Computed values

We ran r2SCAN+D4 on TlGa3O4Cl4 in Fmm2, #42 and found that its directionally averaged hole effective mass (harmonic mean) is 1.895 m_e and its highest zone-center phonon frequency of the computed cell is 722.5 cm^-1.